DFT results

The reaction Mo(CO)6 → Mo(CO)5* + CO* at a full inhibitor layer of (dimethylamino)dimethyl(octyl)silane (bound by SiMe2(nOct)(NMe2) → SiC11H26N* + CH3*; 1.3 per nm²) on bare W(110) (1.48 nm² cell) was studied in r2SCAN+rVV10 (remark: the inhibitors move aside, over an unknown barrier), where its reacting Mo-C distance at the transition state equals 3.02 Å, its reacting Mo-W distance at the transition state equals 3.01 Å and its reacting C-W distance at the transition state equals 2.16 Å.
Within HSE06-D3(BJ)//r2SCAN+rVV10, the reaction MoCl5 → MoCl4* + Cl* on aminated m-HfO2(001) slab carrying bridge-bonded NH2 (3.8 nm⁻²) and bridge-bonded OH (3.8 nm⁻²) (1.06 nm² cell) (remark: not checked against measurements; the slab has a lower form) is found to have a ΔE, separated reactants → adsorbed products of -2.22 eV.
H2 adsorbed on a full inhibitor layer of N,N-dimethylaniline (bound by PhNMe2 → C8H10N* + ½ H2; 2.2 per nm²) on clean TiN(100) (1.78 nm² cell) was studied in r2SCAN+rVV10 (remark: this method missed its lab check on layers' densities and losses), where its molecular E_ads, negative for exothermic adsorption equals -0.08 eV.
Within transition-state theory on rev-vdW-DF2//r2SCAN+rVV10, the reaction O-H* + MoO2Cl2 → O-MoO2Cl* + HCl at a full inhibitor layer of butylphosphonic acid (bound by BuPO3H2 + OH* → PC4H10O3* + H2O; 1.4 per nm²) on a-WO3 with 4.1 OH/nm² (W native oxide model) (1.46 nm² cell, gas at 10 Pa) (remark: not checked against measurements; an unconfirmed saddle; one patch of a glass that a learned potential made; with estimated vibrations) is found to have an activation energy for reaction out of the adsorbed state from the Arrhenius equation at 400 °C of 0.41 eV, a log k (base 10, k in s⁻¹) for the surface reaction from the adsorbed state at 400 °C of 10.2, a log10 of the reverse rate constant in s⁻¹ at 400 °C of 11.0 and a log10 of the reactive sticking probability at 400 °C of -4.4.
The reaction Ru(tmm)(CO)3 → Ru(tmm)(CO)2* + CO (Ru(tmm)(CO)3 = tricarbonyl(trimethylenemethane)ruthenium) at a full inhibitor layer of 1,3-diisopropylimidazol-2-ylidene (bound by IiPr + H* → C9H17N2*; 0.7 per nm²) on methyl-functionalized amorphous SiO2 (model of SiOCH) with 2.8 Si-CH3/nm² and 1.4 OH/nm² (1.45 nm² cell, gas at 10 Pa) was studied in transition-state theory on ωB97M-V//r2SCAN+rVV10 (remark: not checked against measurements; from a constrained structure, not a true saddle; one patch of a glass that a learned potential made; the slab may have a lower form; with estimated vibrations), where its log k (base 10, k in s⁻¹) for the surface reaction from the adsorbed state at 250 °C equals -11.7.
Within transition-state theory on rev-vdW-DF2//r2SCAN+rVV10, (cyclopentadienyl)tris(dimethylamido)hafnium adsorbed on a full inhibitor layer of octylphosphonic acid (bound by OctPO3H2 → PC8H18O3* + ½ H2; 5.7 per nm²), less one molecule per cell, on Ru (0001), bare (1.57 nm² cell, gas at 10 Pa) (remark: not checked against measurements; the reference layer relaxed to a lower form; with estimated vibrations) is found to have a log10 of the fractional coverage of physisorbed or chemisorbed intact molecules in equilibrium with the gas at 250 °C, not counting reactions of -9.8.
The reaction Ru(CO)3(tmm·H)* + H2 → RuH(CO)3* + tmm·H2 on Si(100)-(2×1), with one H on each dimer atom, carrying the product of Si-H* + Ru(tmm)(CO)3 → Si-Ru(CO)3(tmm·H)* (1.18 nm² cell, gas at 10 Pa) was studied in transition-state theory on r2SCAN+rVV10 (remark: not checked against measurements; the precursor's own reaction is doubtful), where its activation energy for reaction out of the adsorbed state from the Arrhenius equation at 250 °C equals 1.18 eV, its log10 of the first-order pre-exponential factor for reaction of the adsorbed species in s⁻¹ at 250 °C equals 10.2, its log k (base 10, k in s⁻¹) for the surface reaction from the adsorbed state at 250 °C equals -1.1, its log10 of the reverse rate constant in s⁻¹ at 250 °C equals -1.1, its Arrhenius desorption energy E_des of the gaseous product, T = 250 °C equals 1.08 eV and its log10 of the pre-exponential factor for product desorption in s⁻¹ at 250 °C equals 17.8.
Within r2SCAN+rVV10, MoO2Cl2 adsorbed on a full inhibitor layer of CF3COOH (bound by CF3COOH → C2OF3* + O* + ½ H2; 3.9 per nm²), less one molecule per cell, on Mo (110), bare (1.54 nm² cell) is found to have a shortest Mo(molecule)–Mo(surface) distance of 2.66 Å.
Within transition-state theory on rev-vdW-DF2//r2SCAN+rVV10, tricarbonyl(trimethylenemethane)ruthenium adsorbed on a full inhibitor layer of (dimethylamino)trimethylsilane (bound by SiMe3(NMe2) → SiC5H14N* + ½ H2; 2.0 per nm²), less one molecule per cell, on bare Cu(100) (1.01 nm² cell) (remark: not checked against measurements; with estimated vibrations) is found to have an Arrhenius activation energy for molecular desorption (250 °C) of 0.84 eV, a log10(k_des/s⁻¹) for molecular desorption at 150 °C of 7.9, a log10(k_des/s⁻¹) for molecular desorption at 250 °C of 9.8 and a log10(k_des/s⁻¹) for molecular desorption at 350 °C of 11.1.
Within rev-vdW-DF2//r2SCAN+rVV10, the reaction [C6H5N]H* + InMe3 → [C6H5N]InMe2* + CH4 (InMe3 = trimethylindium) at a full inhibitor layer of aniline (bound by aniline + OH* → C6H6N* + H2O; 4.5 per nm²), less one molecule per cell, on amorphous Al2O3 film surface with an areal OH density of 7.2/nm² (1.11 nm² cell) (remark: not checked against measurements; one patch of a glass that a learned potential made; the slab has a lower form) is found to have an apparent barrier (transition state vs. separated reactants) of 0.51 eV, an ETS − EIS, with the adsorbed state as initial state (IS) of 1.49 eV, a ΔE, separated reactants → adsorbed products of -0.74 eV and a net reaction energy with reactants and products at infinite separation of -0.87 eV.
Within optB88-vdW//r2SCAN+rVV10, Mo(C6H6)2 adsorbed on clean distorted cubic-phase TaN(100) (1.54 nm² cell) (remark: not checked against measurements; a lower, reacted state exists; a structure isn't fully relaxed; its electronic state is in doubt; the ideal slab's distortion is peculiar to this cell) is found to have a molecular E_ads, negative for exothermic adsorption of -0.95 eV.
The reaction N-H* + RuCp2 → N-Ru(C5H5)* + CpH (RuCp2 = bis(cyclopentadienyl)ruthenium) on β-Si3N4(0001) slab with surface densities of 6.0 nm⁻² for Cl and 6.0 nm⁻² for NH (1.50 nm² cell, gas at 10 Pa) was studied in transition-state theory on r2SCAN+rVV10 (remark: this method missed its lab check on sticking probabilities; a higher saddle may lie on the way), where its activation energy for reaction out of the adsorbed state from the Arrhenius equation at 250 °C equals 4.73 eV, its log10 of the first-order pre-exponential factor for reaction of the adsorbed species in s⁻¹ at 250 °C equals 12.7, its log k (base 10, k in s⁻¹) for the surface reaction from the adsorbed state at 250 °C equals -32.9 and its log10 of the reactive sticking probability at 250 °C equals -45.9.